amorphous WO3 with 4.1 × 10¹⁴ OH/cm² (model of W native oxide), reaction Ru(tmm)(CO)3 → Ru(tmm)(CO)2* + CO (Ru(tmm)(CO)3 = tricarbonyl(trimethylenemethane)ruthenium), 1.46 nm² supercell, gas pressure 10 Pa
functional: transition-state theory on HSE06-D3(BJ)//r2SCAN+rVV10
remark: r2SCAN+rVV10 missed its lab check on sticking probabilities; one patch of a glass that a learned potential made; with estimated vibrations
log10 k_fwd (k_fwd in s⁻¹, adsorbed reactant) at 250 °C: -3.2

4H-SiC(0001), with one OH on each top Si atom, C atom (in C8H25HfN4; bonded to 3 H and N; one of 8 alike) of reacted Hf(NMe2)4 (turned into C8H25HfN4 (with H from the slab, on O)), coverage 1.02 per nm²
functional: HSE06 ΔSCF on r2SCAN+rVV10 geometries
remark: not checked against measurements; an idealized termination; other products may be lower
C 1s core-level shift with respect to C bound to 3 H and N in gas-phase Hf(NMe2)4: -0.45 eV

gaseous NbF2, name: niobium difluoride
functional: ωB97M-V//ωB97X-D3(BJ)
niobium 5s content of the orbital containing the added electron in the relaxed negative ion: 76 %
niobium 4d content of the orbital containing the added electron in the relaxed negative ion: 23 %
excess-electron orbital RMS radius (optimised anion): 2.4 Å

gaseous Hf(NMe2)4, name: tetrakis(dimethylamido)hafnium (TDMAH)
functional: ωB97M-V//ωB97X-D3(BJ)
cation relaxation energy (E_relaxed − E_neutral geometry): -0.69 eV

gaseous Pd(acnac)2, acnac: 4-methylamino-3-penten-2-onato
functional: PBE0-D3(BJ)
dipole moment: 0.16 D
HOMO level: -5.44 eV
theoretical HOMO–LUMO gap: 4.66 eV
ZPE correction to the electronic energy: 812.2 kJ mol⁻¹
S⦵(298 K): 598 J/(mol K)
harmonic IR peak position of the most intense band: 1579 cm-1

SiO2/Si(111), Si atom (bonded to 4 O at 1.60 to 1.63 Å; 5.8 Å into the amorphous SiO2 from the interface) in a stack
functional: HSE06
remark: one small model of the interface
net charge on Si from ground-state IAO population analysis: 1.85 e

amorphous InGaZnO4 (cooled at 3 K/ps), O atom (bonded to 2 In and 2 Zn; 3.23 Å from the defect) at an O vacancy (charge +2; the missing O was bonded to 2 In and 1 Zn; nearest metals In at 2.2 Å, Zn at 2.5 Å, Ga at 2.9 Å, In at 3.4 Å and Zn at 3.5 Å)
functional: LAK on r2SCAN geometries
remark: such values missed their lab check; a learned potential made the glass
¹⁷O quadrupolar coupling constant C_Q: -2.68 MHz

the gas-phase reaction YCp2(SMe) → YCp2 + SMe
functional: r2SCAN-D4//PBE0-D3(BJ)
remark: not checked against measurements
bond dissociation enthalpy (BDE) at 298 K: 372.8 kJ mol⁻¹

adsorbate-free Al(111), surface Al atom (bonded to 6 Al, and to Br of the adsorbate; 0.3 Å above the adsorbate-free surface's top heavy atom) beside reacted HBr (split into Br (on Al) and H (on Al)), coverage 0.91 × 10¹⁴ cm⁻²
functional: r2SCAN+rVV10
remark: other products may be lower
smallest bond length d(Al–Al): 2.84 Å
maximum Al–Al bond length: 2.86 Å
Al–Br(ads) bond length: 2.37 Å

one Co dopant at a first-layer Ta lattice site of the Ta(110) slab
functional: rev-vdW-DF2
remark: this method missed its lab check on pure metals; a lower magnetic state may have been missed
ΔE_subst with ferromagnetic Co(s) as source and Ta(s) as sink: -0.25 eV

Al(CH3)3···N2H4 precursor complex on the gas-phase protolysis pathway to Al(NH2NH)(CH3)2 + CH4, spin singlet
functional: ωB97X-D3(BJ)
H–C distance (bond formed in the reaction): 2.54 Å
H-C MBO (bond formed on reaction): 0.03

Ta2N (ditantalum nitride) (space group #164), randomly placed C atoms on N sites, c = 6.1/100 per lattice site, or 18% relative to N sites only, static ions, directional average
functional: r2SCAN + Kubo-Greenwood on PBEsol geometries
remark: not checked against measurements; the extrapolation to zero broadening is over 20% unsure; may be somewhat high, as the method gives the perfect crystal a resistivity too
residual electrical resistivity: 3.8 μΩ cm
specific residual resistivity of the defects ρ0/c: 0.63 μΩ cm per % of sites

Mo(110) surface with a 1/2 ML (2×1) oxygen overlayer in threefold sites, C atom (bonded to 3 H and N; C-N 1.48 Å; one of 5 alike) of intact adsorbed HfCp(NMe2)3, coverage 0.89 × 10¹⁴ cm⁻²
functional: r2SCAN ΔSCF on r2SCAN+rVV10 geometries
remark: its lab check passed, but had no case like this; at best metastable, as a reacted form is lower
C 1s XPS peak position on a Fermi-referenced binding-energy scale calibrated with one measured line: 285.17 eV

post-reaction complex for the gas-phase ligand metathesis Ga(C2H5)3 + AlCl3 → Ga(C2H5)2Cl + Al(C2H5)Cl2, spin singlet
functional: PBE0-D3(BJ)//ωB97X-D3(BJ)
remark: not checked against measurements
enthalpy minus the summed enthalpies of the isolated reactants, all at 298 K: -152.8 kJ mol⁻¹

dissociative attachment process e + CH2(SiCl3)2 → H + SiCl3CHSiCl3⁻ in the gas phase, parent molecule: bis(trichlorosilyl)methane
functional: r2SCAN-D4//ωB97X-D3(BJ)
remark: not checked against measurements
thermochemical threshold at 0 K: 0.75 eV

amorphous SiO2 with 4.1 OH/nm², loss peak (mostly the O-H stretch of hydrogen-bonded OH bonded to Si; the higher in wavenumber of 2 such) in the infrared difference spectrum (after less before, reacting groups only, field normal to the surface, 20 cm-1 line width) of the step O-H* + SiMe3Cl → O-SiMe3* + HCl, cell area 1.5 nm²
functional: r2SCAN+rVV10
remark: not checked against measurements; one small patch, and a learned potential made the glass; the product may have lower forms
equivalent single-line IR intensity of the bleach (peak-height basis, per cell): 4.9 km/mol